DFT results

Compound & Symmetry & Case & Method & Electron affinity [eV] \\
\hline
CuInO2 & P3m1 & (11-20) surface, 7.0 Å film & PBE & 4.65 \\
SiGe(1 0 0) & C2/c & H-terminated 9.6 Å slab & r2SCAN & 3.46 \\